First-principles data

crystal, space group, method, remark, result
monoclinic Ag7 Cu1, No. 12, PBEsol, without LO-TO splitting, highest Γ-point phonon frequency 190 cm^-1
rhombohedral Al1 Te6 Y3, No. 148, HSEsol, -, computed electronic band gap 0.99 eV
hexagonal Nb1 Ru1 Si1, No. 189, HSE06, doubtful: it includes the strain energy of another functional's geometry, E_form -0.81 eV per atom
monoclinic Al7 Co2 Ni1 Ru4, No. 12, PET-OMat-S (machine-learned potential), -, min. optical phonon freq. at Γ (imag. as negative) 131.5 cm^-1
tetragonal Br2 Cl4 Rb2 Te1, No. 139, PET-OMAD-S (machine-learned potential), without LO-TO splitting, highest Γ-point phonon frequency 270 cm^-1
orthorhombic Co2 Mn1 Pt5, No. 65, SevenNet-0 (machine-learned potential), -, bulk modulus K 212 GPa
Rh3PtAl4, Pmmm, HSE06, -, DOS within ~0.2 eV of EF 0.214 states/eV per atom; Hill-averaged shear modulus GH 106.5 GPa; E_Hill 273.9 GPa; Poisson's ratio from the Hill-averaged bulk and shear moduli 0.286; vL (polycrystal) 6.128 km/s; polycrystalline shear wave velocity 3.356 km/s
rhombohedral C2 Cr2 N3 V3, No. 160, r2SCAN, -, atomic volume 9.0 Å³/atom